First-principles data

Crystal; Space group; Case; Method; Remark; Result
CuSi2P3; P3m1; -; DFT-PBE; -; DOS within ~0.2 eV of E_F 0.348 states/eV per atom
WMoC; P21212; (010) surface, 7.8 Å film; DFT-PBE; -; DOS within ~0.2 eV of E_F 0.671 states/eV per atom
indium bismuthide (InBi); F-43m; -; AM05; doubtful; DOS within ~0.2 eV of E_F 0.088 states/eV per atom
tricobalt tetraselenide (Co3Se4); -; (001)-oriented slab, about 11 Å thick, with S for the outermost Se; DFT-PBEsol; -; DOS within ~0.2 eV of E_F 0.925 states/eV per atom
ZrTi2N3; P-3m1; (10-10) surface, 8.0 Å film; DFT-PBE; -; DOS within ~0.2 eV of E_F 0.542 states/eV per atom
ordered MoS0.25Se0.25Te1.5; Pm; two-dimensional crystal, 2 layers; DFT (LDA); -; DOS within ~0.2 eV of E_F 0.325 states/eV per atom
Nb3Al8; C2/m; (110) surface, 7.1 Å film; DFT-PBE; -; DOS within ~0.2 eV of E_F 0.584 states/eV per atom
WMo6; C2/m; (1 0 0) surface, 9.0 Å film; DFT-r2SCAN; -; DOS within ~0.2 eV of E_F 0.740 states/eV per atom
HfTaSe4; C2/m; -; DFT (LDA); -; DOS within ~0.2 eV of E_F 0.357 states/eV per atom
manganese aluminum germanide (MnAlGe); -; (001)-oriented slab, about 12 Å thick, with Mg for the outermost Al; DFT-PBEsol; -; "DOS within ~0.2 eV of E_F 0.395 states/eV per atom; electron spin polarization in an energy window around E_F 14.51 %; max. atomic spin moment m_s 1.886 Bohr magnetons"
ScInN2; -; (010) film, about 8 Å thick ({110} on the underlying cubic axes), with Ga for the outermost Sc; DFT-PBE; -; DOS within ~0.2 eV of E_F 0.231 states/eV per atom
platinum dibismuthide (PtBi2); I4/mmm; (1 0 0) surface, 6.8 Å film; DFT (LDA); -; DOS within ~0.2 eV of E_F 0.561 states/eV per atom